First-principles data

* Au adatom on freestanding 1L-MoS2 (2H, biaxial strain ε = +2%): HSE06 hybrid DFT stable defect charge q (E_F = midgap) 0.00 e, most positive stable charge state 1 e, minimum stable defect charge q_min 0.00 e